Within r²SCAN, rhombohedral S2 Sn1 Ti1 (#166) is found to have a bulk resistivity times mean free path along the axis where the product is largest of 20.4 ×10⁻¹⁶ Ω m².
Within r²SCAN, tetragonal Co1 Ni2 Pt1 (#139) is found to have a bulk resistivity times mean free path along the axis where the product is largest of 6.64 ×10⁻¹⁶ Ω m² and a current spin polarization of 31 %.
tetragonal In1 Pd2 Y2 (#127) was studied in r²SCAN, where its bulk resistivity times mean free path along the axis where the product is largest equals 23.1 ×10⁻¹⁶ Ω m².
LaPt2Ga2 (I4/mmm) was studied in r²SCAN, where its bulk resistivity times mean free path along the axis where the product is largest equals 10.7 ×10⁻¹⁶ Ω m².
Within r²SCAN, tetragonal Ba1 Pt2 Sc1 Zn1 (#119) is found to have a bulk resistivity times mean free path along the axis where the product is largest of 21.8 ×10⁻¹⁶ Ω m².
Within r²SCAN, trigonal O6 Ru1 Sc1 Y1 (#163) is found to have a bulk resistivity times mean free path along the axis where the product is largest of 65.7 ×10⁻¹⁶ Ω m² and a current spin polarization of 100 %.
tetragonal Ca2 Ge1 Pd4 Si3 (#115) was studied in r²SCAN, where its bulk resistivity times mean free path along the axis where the product is largest equals 30.1 ×10⁻¹⁶ Ω m².
tetragonal Ge1 Ru4 Sc5 (#123) was studied in r²SCAN, where its bulk resistivity times mean free path along the axis where the product is largest equals 26.6 ×10⁻¹⁶ Ω m².
Within r²SCAN, hexagonal Mg1 N1 Y2 (#194) is found to have a bulk resistivity times mean free path along the axis where the product is largest of 520 ×10⁻¹⁶ Ω m².
CaAg2Sn2 (C2/m) was studied in r²SCAN, where its bulk resistivity times mean free path along the axis where the product is largest equals 19.2 ×10⁻¹⁶ Ω m².
Within r²SCAN, La4Ni2C5 (Pmm2) is found to have a bulk resistivity times mean free path along the axis where the product is largest of 47.2 ×10⁻¹⁶ Ω m².
Within r²SCAN, tetragonal Cu1 Pd12 Sc3 (#123) is found to have a bulk resistivity times mean free path along the axis where the product is largest of 20.9 ×10⁻¹⁶ Ω m².
Within r²SCAN, orthorhombic Cu1 Mg1 Sr6 (#38) is found to have a bulk resistivity times mean free path along the axis where the product is largest of 44.2 ×10⁻¹⁶ Ω m².
BaZrBi2 (R-3m) was studied in r²SCAN+rVV10, where its bulk resistivity times mean free path along the axis where the product is largest equals 77.4 ×10⁻¹⁶ Ω m².
Within r²SCAN, MgPd5In2 (I4/mmm) is found to have a bulk resistivity times mean free path along the axis where the product is largest of 18.0 ×10⁻¹⁶ Ω m².
tetragonal Co1 Ga3 Ir4 (#139) was studied in r²SCAN, where its bulk resistivity times mean free path along the axis where the product is largest equals 23.3 ×10⁻¹⁶ Ω m² and its current spin polarization equals 40 %.
Ca2CuAu (Amm2) was studied in r²SCAN, where its bulk resistivity times mean free path along the axis where the product is largest equals 19.3 ×10⁻¹⁶ Ω m².
orthorhombic Ga1 Pt6 Rh1 (#69) was studied in r²SCAN, where its bulk resistivity times mean free path along the axis where the product is largest equals 9.74 ×10⁻¹⁶ Ω m² and its current spin polarization equals 4 %.
monoclinic Co3 Ir2 Ni4 (#12) was studied in r²SCAN, where its bulk resistivity times mean free path along the axis where the product is largest equals 12.1 ×10⁻¹⁶ Ω m² and its current spin polarization equals 44 %.
Within r²SCAN, orthorhombic Li1 Pt2 Yb2 (#71) is found to have a bulk resistivity times mean free path along the axis where the product is largest of 20.5 ×10⁻¹⁶ Ω m².
trigonal In<sub>2</sub>Te<sub>3</sub> (indium sesquitelluride) (#164) was studied in r²SCAN+rVV10, where its bulk resistivity times mean free path along the axis where the product is largest equals 46.6 ×10⁻¹⁶ Ω m².
tetragonal Ba1 Ge1 Ir1 Zn2 (#123) was studied in r²SCAN, where its bulk resistivity times mean free path along the axis where the product is largest equals 23.0 ×10⁻¹⁶ Ω m².
MnPd8Sn2 (Immm) was studied in r²SCAN, where its bulk resistivity times mean free path along the axis where the product is largest equals 19.1 ×10⁻¹⁶ Ω m².
Within r²SCAN, tetragonal Fe2 Mo1 Si1 (#123) is found to have a bulk resistivity times mean free path along the axis where the product is largest of 32.2 ×10⁻¹⁶ Ω m².
Within r²SCAN, CoNi8 (I4/mmm) is found to have a bulk resistivity times mean free path along the axis where the product is largest of 7.16 ×10⁻¹⁶ Ω m² and a current spin polarization of 60 %.
tetragonal Fe4 Ni4 Rh5 (#87) was studied in r²SCAN, where its bulk resistivity times mean free path along the axis where the product is largest equals 18.7 ×10⁻¹⁶ Ω m² and its current spin polarization equals 54 %.
Within r²SCAN, monoclinic La4 Rh2 Zn5 (#10) is found to have a bulk resistivity times mean free path along the axis where the product is largest of 26.9 ×10⁻¹⁶ Ω m².
Within r²SCAN, monoclinic Mn1 Pd1 Rh2 S8 (#10) is found to have a bulk resistivity times mean free path along the axis where the product is largest of 29.9 ×10⁻¹⁶ Ω m² and a current spin polarization of -28 %.
tetragonal Al5 Nb1 Rh4 (#123) was studied in r²SCAN, where its bulk resistivity times mean free path along the axis where the product is largest equals 28.0 ×10⁻¹⁶ Ω m².
Within r²SCAN, Y2CuSn3 (Fmmm) is found to have a bulk resistivity times mean free path along the axis where the product is largest of 32.9 ×10⁻¹⁶ Ω m².
rhombohedral Au4 Zn3 Zr1 (#166) was studied in r²SCAN, where its bulk resistivity times mean free path along the axis where the product is largest equals 12.8 ×10⁻¹⁶ Ω m².
Within r²SCAN, orthorhombic Al11 Hf4 Si1 (#47) is found to have a bulk resistivity times mean free path along the axis where the product is largest of 28.2 ×10⁻¹⁶ Ω m².